## rhombohedral lanthanum aluminate in R$\bar{3}$c, magnesium-on-aluminum substitution, charge -1, atom: Al with 6 O at 1.84 to 1.92 Å, 3.8 Å from the defect
HSE06 ΔSCF on r2SCAN geometries results
remark: such values missed their lab check, which had only other elements
core-level Al 2p binding-energy shift (relative to the perfect crystal): -0.26 eV

## surface reaction SiCl$_{3}$N(CH$_{3}$)$_{2}$_ads → N(CH$_{3}$)$_{2}$_ads + SiCl$_{3}$_ads on NiSi$_{2}$(111), Si termination
harmonic transition-state theory on optB88-vdW//rev-vdW-DF2 results
remark: the same calculation in rev-vdW-DF2 missed its lab check on barriers; only an estimate, as no saddle converged; further bonds break past the saddle
log10 of the forward rate constant in s⁻¹ (200 °C): 3.6
log10 of the forward rate constant in s⁻¹ (300 °C): 4.9
log10 of the forward rate constant in s⁻¹ (400 °C): 5.8
log10 of the backward rate constant in s⁻¹ (300 °C, per site at unit coverages): -2.0
log10 of the reaction probability per collision from the gas (300 °C): -6.5

## orthorhombic PtYGe in Pnma, geometry optimized at the r²SCAN level, axis convention b < a < c
PBEsol + Boltzmann transport with a constant mean free path results
remark: the same calculation in r2SCAN missed its lab check; a component's sign depends on the scattering that is assumed; so anisotropic that a polycrystal's value can lie far from the mean
ordinary weak-field Hall coefficient at 295 K (negative if electron-like) (field along a): 4.34 ×10⁻¹⁰ m³/C
ordinary weak-field Hall coefficient at 295 K (negative if electron-like) (field along b): -0.876 ×10⁻¹⁰ m³/C
ordinary weak-field Hall coefficient at 295 K (negative if electron-like) (field along c): 2.43 ×10⁻¹⁰ m³/C
ordinary weak-field Hall coefficient at 295 K (negative if electron-like) (averaged over directions): 1.97 ×10⁻¹⁰ m³/C

## glassy In$_{2}$O$_{3}$, O atom (bonded to 4 In at 2.14 to 2.23 Å), quenched sample no. 4, free of defects
r2SCAN with semicore states results
remark: such values missed their lab check; a learned potential made the glass
quadrupole coupling C_Q of ¹⁷O: -1.65 MHz

## bare Ru(0001), reaction HfCp(NMe2)3 → Hf(C5H5)(NMe2)2* + NMe2* (HfCp(NMe2)3 = (cyclopentadienyl)tris(dimethylamido)hafnium) at a full inhibitor layer of HCOOH (bound by HCOOH → CHO2* + ½ H2; 7.6 per nm²), less one molecule per cell,, 1.57 nm² cell, gas at 10 Pa
transition-state theory on optB88-vdW//r2SCAN+rVV10 results
remark: not checked against measurements; an unconfirmed saddle; the inhibitors move aside, over an unknown barrier; with estimated vibrations
log10 of the net rate per site in s⁻¹, ignoring competing reactions (150 °C): -17.6
log10 of the net rate per site in s⁻¹, ignoring competing reactions (250 °C): -15.6
log10 of the net rate per site in s⁻¹, ignoring competing reactions (350 °C): -14.2

## fluorinated α-Al$_{2}$O$_{3}$ (0001) surface with an F coverage of 10.2 nm⁻², ligand transfer F* + SiCl2(CH3)2 → Cl* + SiFCl(CH3)2, which hands Cl to a top Al atom (originally bonded to 2 O and 2 F), 1.37 nm² surface cell
rev-vdW-DF2//r2SCAN+rVV10 results
remark: not checked against measurements; the starting site has a lower form
adsorption energy before reaction (negative if bound): -0.56 eV
reaction energy (from the separated reactants to the separated products): -0.22 eV
reaction energy (from the separated reactants to the adsorbed products, before desorption): -0.52 eV
desorption energy of the gaseous product: 0.29 eV

## amorphous In-Ga-Zn oxide (In:Ga:Zn = 2:1:1), Zn atom (bonded to 4 O; 3.72 Å from the defect) at an O vacancy (charge 0; the missing O was bonded to 1 In, 1 Ga and 2 Zn; nearest metals In at 1.5 Å, Ga at 1.8 Å, Zn at 1.8 Å, Zn at 2.8 Å and Ga at 3.7 Å)
LAK on r2SCAN geometries results
remark: such values missed their lab check; a learned potential made the glass
quadrupole coupling C_Q of ⁶⁷Zn: 31.1 MHz

## the gas-phase dissociation MoMeCl4 → MoMeCl3 + Cl
PBE0-D3(BJ)//ωB97X-D3(BJ) results
remark: not checked against measurements
bond dissociation energy at 0 K: 2.12 eV

## silicon-doped tetragonal Hf$_{0.5}$Zr$_{0.5}$O$_{2}$ (P42/nmc) with 6.25% of cation sites taken by Si and 3.12% of O sites empty without charge compensation, stress-free, Hf$_{15}$Zr$_{15}$Si$_{2}$O$_{62}$ SQS supercell, one configuration
r2SCAN+rVV10 results
remark: the tetragonal cell is distorted, and is tetragonal only on average
density: 7.987 g/cm³
effective polar phonon frequency: 246 cm-1

## isolated neutral B–Ta diatomic system, for the lowest-energy unrestricted determinant found
scalar-relativistic PBE0 results
remark: unlike r2SCAN's
net number of unpaired spins (0.25 Å apart): 2
net number of unpaired spins (0.3 Å apart): 2
net number of unpaired spins (0.35 Å apart): 2
net number of unpaired spins (0.7 Å apart): 2
net number of unpaired spins (0.8 Å apart): 2
net number of unpaired spins (1.3 Å apart): 0.00

## monoclinic ZrO2 in P21/c, C on O's site, charge +3, spin 1/2, on the O site with 3 Zr at a mean 2.09 Å, about C1 symmetry, nucleus: Zr with 7 O at 2.09 to 2.23 Å, 2.92 Å from the atom with the most spin
DD-PBE0 on HSE06 geometries results
remark: the isotropic part lacks core polarization
axial ⁹¹Zr hyperfine coupling b (A∥ = a + 2b): -1.80 MHz

## dissociative attachment process e + BrCN → Br + CN⁻ in the gas phase, parent molecule: cyanogen bromide
CCSD(T)//ωB97X-D3(BJ) results
remark: not checked against measurements
thermochemical threshold energy at 0 K: -0.15 eV

## Rh(CO)* dissociation into Rh* and CO* on O-precovered Rh(111) (7.9 O/nm²), surface cell area 1.01 nm²
r2SCAN+rVV10//rev-vdW-DF2 results
remark: the same calculation in rev-vdW-DF2 missed its lab check on clean surfaces' barriers; the layer rearranges into a higher form than its reference, and a lower one may exist; the search may have missed a lower arrangement of the layer; the slab's lower magnetic state isn't used
activation barrier from the adsorbed reactant: 0.62 eV
reverse activation barrier from the separately adsorbed products: 0.76 eV
energy of the transition state less that on the clean surface, both relative to the gas: 1.45 eV

## Ta(CH$_{3}$)$_{3}$(ads) → Ta(CH$_{3}$)$_{2}$(ads) + CH$_{3}$(ads) on ε-TaN(10$\bar{1}$1) (N termination)
harmonic transition-state theory on r2SCAN+rVV10//rev-vdW-DF2 results
remark: the same calculation in rev-vdW-DF2 missed its lab check on barriers
log10 of the forward rate constant in s⁻¹ (200 °C): 10.9
log10 of the forward rate constant in s⁻¹ (300 °C): 11.2
log10 of the forward rate constant in s⁻¹ (400 °C): 11.5
log10 of the backward rate constant in s⁻¹ (300 °C, per site at unit coverages): 6.5

## glassy InGaZnO$_{4}$, Zn atom (with a share of the trapped electrons; neighbours O at 2.05, 2.07 and 2.09 Å; nearest metal Ga at 2.49 Å; 3.54 Å from the defect) at an O vacancy (charge 0; the missing O was bonded to 2 Ga and 1 Zn; nearest metals Ga at 2.3 Å, Zn at 2.7 Å, Ga at 3.1 Å, Ga at 3.2 Å and Zn at 3.5 Å)
r2SCAN results
remark: such values missed their lab check; a learned potential made the glass; includes a lasting rearrangement of the glass; the sign means little, as η is near 1
quadrupole coupling C_Q of ⁶⁷Zn: -20.4 MHz
field-gradient asymmetry η: 0.97

## rhodium adatom on tantalum (100)
r2SCAN+rVV10 results
remark: the program warned about an electronic state
distance to the nearest Ta atom (at the easiest hop's saddle): 2.35 Å
height above the clean surface's outermost atom (at the easiest hop's saddle): 1.01 Å
Bader charge (at the easiest hop's saddle): -1.15 e
magnitude of its Hirshfeld spin moment (at the easiest hop's saddle): 0.25 μB

## clean (110) face of GaAs, reaction Si (adatom) + Ga (top layer) → Si (top layer) + Ga (adatom) (an adatom's exchange into the top layer), 1.35 nm² surface cell
rev-vdW-DF2//r2SCAN+rVV10 results
remark: not checked against measurements
activation barrier: 0.55 eV
reverse barrier: 1.47 eV

## reaction SiH2Cl2* → SiH2Cl* + Cl* on Si-terminated ZrSi2(021) (axes c < a < b)
harmonic transition-state theory on RPBE//rev-vdW-DF2 results
remark: DFT didn't follow the whole path; the reactant is unbound in this method, so this means little
log10 of the forward rate constant in s⁻¹ (200 °C): 9.4
log10 of the forward rate constant in s⁻¹ (300 °C): 9.9
log10 of the forward rate constant in s⁻¹ (400 °C): 10.2

## the gas-phase reaction Hf(MeCp)Et3 → Hf(MeCp)HEt2 + C2H4
ωB97M(2)//ωB97M-V results
remark: not checked against measurements; the saddle lies below the separated products
activation enthalpy at 298 K (one step): 103.8 kJ/mol

## hydrogen-covered silicon (001)-2×1 surface containing nonrebonded SB steps, reaction H* + H* → H2(g) (recombinative desorption) at two neighbouring atoms of a step's edge (Si-H and Si-H), 4.73 nm² surface cell
rev-vdW-DF2//r2SCAN+rVV10 results
remark: r2SCAN+rVV10 missed its lab check on barriers; a spin crossing wasn't calculated; its electronic state is in doubt
reverse barrier (from the adsorbed products): 0.02 eV

## IrH(CO)$_{3}$⁻(g) → IrH(CO)$_{2}$⁻(g) + CO(g)
ωB97M-V//ωB97X-D3(BJ) results
remark: not checked against measurements
dissociation energy at 0 K: 1.67 eV

## hexagonal CdSe (cadmium selenide) in P6$_{3}$mc, 1/3[$\bar{1}$2$\bar{1}$0](10$\bar{1}$0) slip, cut between adjacent atomic planes with a spacing of 2.51 Å
HSE06 on r2SCAN geometries results
remark: not checked against measurements
unstable stacking fault energy (relaxed only along the normal): 540 mJ/m²

## bcc Mo(110) / Ca-terminated CrB-type CaSi(010) junction, sequence from the lowest layer up, 15:6 near-coincidence of surface cells, strains within 0.5%, 19° rotation between one crystal's close-packed rows and the next's
RPBE results
remark: the same calculation in r2SCAN missed its lab check; an idealized interface; a lower structure may exist
work of adhesion (between the lower Mo and the upper CaSi): 1.26 J/m²

## gas-phase reaction SnCl4(OH2) → SnCl4 + H2O
PBE0-D3(BJ) results
Sn-O distance to the leaving ligand in the reactant: 2.473 Å
total Wiberg-Mayer bond order to the leaving ligand: 0.18
relaxed force constant of the bond that breaks: 23 N/m
Bader charge on the leaving ligand in the reactant: 0.04 e
electronic dissociation energy to unrelaxed fragments: 56 kJ/mol